DFT results

bismuth arsenate (BiAsO4) (I4_1/amd, no. 141) / vdW-DF-cx / density 6.74 g/cm³ / energy above competing phases 31 meV/atom [experiment: BiAsO4 (rooseveltite, P21/c): density 7.01 g/cm³]
KMo2TcTe3 (Pm, no. 6) / r2SCAN+rVV10 (remark: the magnetic order is undecided) / largest atomic moment 0.36 μB / magnetisation 0.03 T / size of the spin polarisation at Fermi level 27 % / lead of parallel spins over the best other order 0.7 meV per magnetic atom
NaLa3I4 (P-3m1) / r2SCAN+rVV10 / volume 32 Å³ per atom
SnGeRu2Se2 (Pm, no. 6) / r2SCAN+rVV10 / theoretical band gap 0.5 eV
Ni2InSn3 (Fmm2, no. 42) / r²SCAN / formation energy -0.1 eV per atom
Ga9Sb7H2Te2 (Amm2, no. 38) / r2SCAN+D4 / density 5.26 g/cm³ / energy above competing phases 38 meV/atom
Li2V8Au3H7 (I-4m2) / r²SCAN / density 8.30 g/cm³ / energy above competing phases 123 meV/atom / cohesive energy 3.54 eV/atom / states at Fermi level 0.42 per eV per atom
Ba2CuIrN2 (Pmmm) / r²SCAN / formation energy -0.5 eV per atom
Ca2CeSi5 (Amm2, no. 38) / r²SCAN / theoretical band gap 0.0 eV
lithium sodium sulfate (NaLiSO4) (P2_12_12_1, no. 19) / r²SCAN / net magnetic moment 0.0 μB per atom
Cs5SiP3 (Pnma, no. 62) / HSE06 / theoretical band gap 1.5 eV
inverse perovskite Dy3InN / a learned potential, quasi-harmonic to first order, on a structure that the potential relaxed and DFT didn't / thermal expansion along c at 300 K by a learned potential 8.3 10⁻⁶/K